- gas-phase dissociative electron attachment e⁻ + Mo(NtBu)2(NMe2)2 → Mo(NtBu)(NMe2)2 + NtBu⁻: PBE0-D3(BJ)//ωB97X-D3(BJ) (remark: not checked against measurements; a ground state's spin is unsure) thermochemical threshold energy at 0 K 4.68 eV
- gas-phase ion-pair formation e⁻ + SeH(SiMe3) → SeH⁻ + SiMe3⁺ + e⁻: PBE0-D3(BJ)//ωB97X-D3(BJ) (remark: not checked against measurements) thermochemical threshold energy at 0 K 7.62 eV
- dissociative attachment of a free electron to BH2(SiH3) (gas phase, products BH(SiH3)⁻ and H): B2GP-PLYP-D3(BJ)//ωB97X-D3(BJ) (remark: not checked against measurements) thermochemical threshold energy at 0 K 3.34 eV
- e + SeI3 → I + SeI2+ + 2e (dissociative ionization, gas phase): PBE0-D3(BJ)//ωB97X-D3(BJ) (remark: not checked against measurements) thermochemical threshold energy at 0 K 8.95 eV
- e + IrOBr2 → Br + IrOBr+ + 2e (dissociative ionization, gas phase): CCSD(T)//ωB97X-D3(BJ) (remark: not checked against measurements; some of this molecule's thresholds have a large triples correction; spin-contaminated) thermochemical threshold energy at 0 K 12.28 eV
- the gas-phase ion-pair formation e⁻ + Sn(OtBu)2 → Sn(OtBu)⁺ + OtBu⁻ + e⁻: B2GP-PLYP-D3(BJ)//ωB97X-D3(BJ) (remark: not checked against measurements) thermochemical threshold energy at 0 K 7.99 eV
- the gas-phase dissociative electron attachment e⁻ + GeMe(NH2) → GeMe + NH2⁻: r2SCAN-D4//ωB97X-D3(BJ) (remark: not checked against measurements) thermochemical threshold energy at 0 K 3.12 eV
- the gas-phase dissociative ionization e⁻ + HfCp2Br2 → HfCp2Br + Br⁺ + 2 e⁻: PBE0-D3(BJ)//ωB97X-D3(BJ) (remark: not checked against measurements) thermochemical threshold energy at 0 K 15.68 eV